Task: estimate the r2SCAN meta-GGA result for HfO2 [Pmn21] (+1.12% shear strain between [100] and [010]) (remark: doubtful).
Answer: electron effective mass m* 1.11 mₑ

Task: estimate the r2SCAN meta-GGA result for BaSi7P10 [P1].
Answer: electron effective mass m* 0.35 mₑ

Task: estimate the DFT (PBEsol) result for CdMgS2 [I-42d] (at the lattice parameters of PbMgS2).
Answer: electron effective mass m* 0.18 mₑ

Q: What does HSE06 hybrid DFT give for C5FeSe5 [C2/c]?
A: The electron effective mass m* is 2.84 mₑ.

Task: estimate the r2SCAN+D3(BJ) result for C3H3IO2 [Cmce] (pressurized to 2 GPa).
Answer: electron effective mass m* 1.75 mₑ

Task: estimate the HSE06 hybrid DFT result for Cs2Rb2HgSb2 [R-3m].
Answer: electron effective mass m* 0.28 mₑ

Q: What does vdW-DF3-opt2 give for tungstia [P4/nmm] (sheared by +2.25% between the [100] and [001] axes) (remark: doubtful)?
A: The electron effective mass m* is 0.25 mₑ.
In experiments on unstrained WO3 (P21/c), the electron mass is 0.9 m_e (298 K, approximate value).

Task: estimate the HSE06 hybrid DFT result for 36H-SiC [P3m1] (-1.5% biaxial strain in the (0001) plane).
Answer: electron effective mass m* 0.51 mₑ
Experimentally, unstrained SiC (α, P63mc) has an electron mass of 0.6 m_e (averaged effective mass).

Task: estimate the r2SCAN meta-GGA result for ZnCdSe4 [P21/c] (+4.5% shear strain between [001] and [010]) (remark: doubtful).
Answer: electron effective mass m* 0.36 mₑ

Q: What does DFT (PBEsol) give for Cd2Zr3O8 [C2/m] ((010) plane strained biaxially by +1%)?
A: The electron effective mass m* is 0.47 mₑ.

Task: estimate the DFT-LDA result for KSrSb [P4/nmm].
Answer: electron effective mass m* 0.23 mₑ

Q: What does DFT (PBEsol) give for SrK6F8 [R-3]?
A: The electron effective mass m* is 0.56 mₑ.

Task: estimate the r2SCAN meta-GGA result for AgSc4AlSe8 [P-42m] (-1.2% uniaxial strain along [100]).
Answer: electron effective mass m* 3.33 mₑ

Task: estimate the DFT (PBEsol) result for LaLiCdAs2 [P3m1] ((0001)-plane biaxial strain: +1.5%, cell clamped out of plane) (remark: doubtful).
Answer: electron effective mass m* 0.18 mₑ

Q: What does rVV10 give for CH3GeNO [Pnma] (pressurized to 4 GPa)?
A: The electron effective mass m* is 0.74 mₑ.

Q: What does DFT (PBEsol) give for SiSn [P3m1] ((0001) plane strained biaxially by -1.5%)?
A: The electron effective mass m* is 0.27 mₑ.

Q: What does HISS+SOC give for RbZn2I5 [C2]?
A: The electron effective mass m* is 0.35 mₑ.

Task: estimate the DFT (PBEsol) result for YGeTaO6 [P312] ((0001) plane strained biaxially by -1%).
Answer: electron effective mass m* 0.64 mₑ

Q: What does r2SCAN meta-GGA give for Ta2MoO8 [Cmm2] (remark: doubtful)?
A: The electron effective mass m* is 2.77 mₑ.

Q: What does r2SCAN meta-GGA give for cubic perovskite TlNiF3 [Pm-3m]?
A: The electron effective mass m* is 1.32 mₑ.

Task: estimate the r2SCAN+D3(BJ) result for Ga4Al4TeSe7 [P3m1] ((0001) plane strained biaxially by +1.5%).
Answer: electron effective mass m* 0.56 mₑ

Q: What does vdW-DF2 give for C20H16Br2 [P-1]?
A: The electron effective mass m* is 1.70 mₑ.

Task: estimate the HSE06 hybrid DFT result for Mg2SnS4 [P-3m1].
Answer: electron effective mass m* 0.26 mₑ

Q: What does r2SCAN meta-GGA give for RbAlAsH [P63mc] (on the lattice of RbAlPH)?
A: The electron effective mass m* is 0.44 mₑ.